DFT results

hexagonal strontium oxide (P6₃/mmc); HSE06; calculated band gap 4.53 eV; vs measured: SrO (Fm-3m): band gap = 5.8 eV